DFT results

Calculations on MnPS4 in bilayer form with r2SCAN+rVV10 (remark: this method failed a lab check: work of separation) yield a separation energy per unit area of 0.251 J m-2.
Calculations on Ba2ZrO4(001) [I4/mmm] covered by AuSn4(010) [Ccce] with r2SCAN+rVV10 (remark: this method failed a lab check: work of separation) yield a work of separation per unit area of 0.701 J m-2.
With r2SCAN+rVV10 with HSE06 band edges, we obtain for AlInP2(100) [P-4m2] [zincblende (110)] contacted by Mo3Al2C(110) [P4132] (remark: this method failed a lab check: a barrier's change between two metals on one substrate) a Schottky barrier to the conduction band of 1.10 eV and a Schottky barrier to the valence band of 1.09 eV.
Calculations on P4/nmm BiOBr(001) on Fd-3m Si(110), fit 3 with r2SCAN+rVV10 yield a work of separation per unit area of 0.193 J m-2, a shortest interfacial contact distance of 3.44 Å and an interface dipole barrier of -0.0416 eV.
Experiment gives CdS (F-43m) a density of 4.82 g/cm³ (cubic). Experiment gives CdS (P63mc) a cohesive energy of 2.85 eV per atom (Born-Haber cycle). With r2SCAN meta-GGA, we obtain for zinc-blende CdS [F-43m] a D_calc of 4.72 g/cm3, an E_hull (compound itself excluded from the hull) of -414 meV/atom and a cohesive energy of 2.82 eV atom⁻¹.
Calculations on the Nb3Ni–amorphous HfO2 interface with r2SCAN with HSE06 band edges (remark: a learned potential made the glass; doubtful) yield a Schottky barrier to the valence band of 4.07 eV.
With HSE06 + spin-orbit coupling, we obtain for a GaSb/In0.5Ga0.5As0.875Sb0.125 heterostructure on GaSb(001) an electron barrier from the first layer into the second layer of -0.789 eV, a hole barrier from the first layer into the second layer of 0.297 eV, a calculated band gap Eg of the first layer of 0.589 eV and a calculated band gap Eg of the second layer of 0.0971 eV.
Calculations on MgWO4(110) [P2/c] covered by ZrO2(110) [Pca21] with r2SCAN+rVV10 yield a work of separation per unit area of 3.05 J m-2, a shortest interfacial contact distance of 1.95 Å and an interface dipole barrier of -0.973 eV.
Calculations on a CaGeN2(001) [I-42d]/SiS2(010) [Ibam] heterostructure with r2SCAN+rVV10 with HSE06 band edges yield a hole barrier from the film into the substrate of 1.51 eV and an electron barrier from the substrate into the film of 1.64 eV.
With r2SCAN+rVV10, we obtain for P21/m Nb2Se3(10-1) on P-4m2 Ga2AsP(100) [zincblende (110)] a shortest interfacial contact distance of 2.55 Å and an interface dipole barrier of 0.0523 eV.
With r2SCAN+rVV10, we obtain for PrMg2(111) [Fd-3m] covered by Ta5N6(0001) [P63/mcm] a work of separation per unit area of 2.54 J m-2, a shortest interfacial contact distance of 2.23 Å and a CPD of 0.687 eV.
Calculations on trigonal RaZnO2 [P3121] with r2SCAN meta-GGA yield an atomic volume of 17.7 Å3/atom.
Calculations on TiC(100) [Fm-3m] covered by Ta(100) [Im-3m] with r2SCAN+rVV10 yield a work of separation per unit area of 3.57 J m-2, a shortest interfacial contact distance of 2.20 Å and a CPD of -0.816 eV.
Calculations on TmMg(111) [Pm-3m] covered by FePt(101) [P4/mmm] with r2SCAN+rVV10 yield a work of separation per unit area of 3.23 J m-2, a shortest interfacial contact distance of 2.68 Å and a CPD of 1.91 eV.
Calculations on KCl(100) [Fm-3m] covered by Pt(100) [Fm-3m] with r2SCAN+rVV10 yield a shortest interfacial contact distance of 2.49 Å and an interface dipole barrier of 2.02 eV.
Calculations on Cmcm Gd3NbO7(100) on F-43m TiNiSn(110) with r2SCAN+rVV10 yield a work of separation per unit area of 1.87 J m-2 and a shortest interfacial contact distance of 1.89 Å.
With r2SCAN meta-GGA, we obtain for Pt in contact with In2AsP(110) an interfacial energy of -0.839 J m-2.
Calculations on a Mg2NF(001) [I41/amd]/Ge(100) [Fd-3m] heterostructure with r2SCAN+rVV10 with HSE06 band edges yield a hole barrier from the film into the substrate of -2.65 eV and an electron barrier from the substrate into the film of 0.347 eV.
With r2SCAN+rVV10 with HSE06 band edges, we obtain for an AlInN2(010) [Pmc21] [wurtzite (10-10)]/HfS2(0001) [P-3m1] heterostructure a hole barrier from the film into the substrate of 0.570 eV and an electron barrier from the substrate into the film of 1.24 eV.
With r2SCAN+rVV10, we obtain for RbTbS2(0001) [R-3m] covered by SrTiO3(110) [Pm-3m] a work of separation per unit area of 0.260 J m-2, a shortest interfacial contact distance of 3.06 Å and an interface dipole barrier of 1.98 eV.
With r2SCAN+rVV10 with HSE06 band edges, we obtain for a ZnGa2O4(100) [Fd-3m]/Sr2In2O5(100) [Ima2] heterostructure a hole barrier from the film into the substrate of -0.469 eV and an electron barrier from the substrate into the film of 1.65 eV.
Calculations on CaSO4(100) [Cmcm] covered by PtCoO2(01-12) [R-3m] with r2SCAN+rVV10 (remark: this method failed a lab check: work of separation) yield a work of separation per unit area of 0.938 J m-2.
Calculations on In0.5625Ga0.4375As/In0.25Al0.25Ga0.5As0.875P0.125 on In0.25Al0.75As(001) with HSE06 + spin-orbit coupling yield an electron barrier from the first layer into the second layer of 0.485 eV, a hole barrier from the first layer into the second layer of 0.264 eV, a calculated band gap Eg of the first layer of 0.644 eV and a calculated band gap Eg of the second layer of 1.39 eV.
With r2SCAN with HSE06 band edges, we obtain for Ag in contact with InGaP2(001) (remark: this method failed a lab check: a barrier's change between two contacts on one III–V crystal; this method failed a lab check: a barrier's change between two nitrides or other such compounds on Si or Ge) a Schottky barrier to the conduction band of 0.919 eV and a Schottky barrier to the valence band of 0.814 eV.
With r2SCAN+rVV10, we obtain for Fm-3m PbTe(110) on P21/m V2O5(001) a work of separation per unit area of 0.628 J m-2, a shortest interfacial contact distance of 2.34 Å and an interface dipole barrier of -2.59 eV.
Calculations on Al5C3N(0001) [P63/mmc] contacted by RhTe(10-10) [P63/mmc] with r2SCAN+rVV10 with HSE06 band edges (remark: this method failed a lab check: a barrier's change between two metals on one substrate) yield a Schottky barrier to the conduction band of 1.65 eV and a Schottky barrier to the valence band of 0.648 eV.
With r2SCAN+rVV10, we obtain for the In(101)–Sr-terminated SrZrO3(101) (orthorhombic perovskite structure) interface an interface distance d_int of 2.76 Å.
With r2SCAN+rVV10 with HSE06 band edges, we obtain for an Al2O3(100) [C2/m]/KCuO2(010) [Cmcm] heterostructure a hole barrier from the film into the substrate of -3.04 eV and an electron barrier from the substrate into the film of 0.651 eV.
With HSE06 + spin-orbit coupling, we obtain for an In0.3125Ga0.6875Sb/Al0.5Ga0.5Sb heterostructure on In0.25Al0.75Sb(001) an electron barrier from the first layer into the second layer of 0.550 eV, a hole barrier from the first layer into the second layer of 0.178 eV, a calculated band gap Eg of the first layer of 0.255 eV and a calculated band gap Eg of the second layer of 0.983 eV.
Calculations on Ti3Se4(11-20) [P63/m] covered by Sr(10-10) [P63/mmc] with r2SCAN+rVV10 yield a work of separation per unit area of 1.29 J m-2, a shortest interfacial contact distance of 3.01 Å and a CPD of -1.82 eV.
Calculations on PtP2(110) [Pa-3] covered by MoSi2(001) [I4/mmm] with r2SCAN+rVV10 yield a shortest interfacial contact distance of 2.25 Å and an interface dipole barrier of -0.447 eV.
With r2SCAN+rVV10, we obtain for SrIn2P2(0001) [P63/mmc] covered by Mo2C(101) [Pbcn] a shortest interfacial contact distance of 2.47 Å and an interface dipole barrier of -0.372 eV.